Computed values

orthorhombic SrH4O3 in Pmc2_1, -1.6% biaxial strain in the (100) plane | HSE06@PBE | theoretical smallest direct gap 6.286 eV
monoclinic ordered Mg0.5Zn0.5S0.25Te0.75 in Pm, +1.6% biaxial strain in the (001) plane, other dimensions held | HSE06@PBE | theoretical smallest direct gap 1.352 eV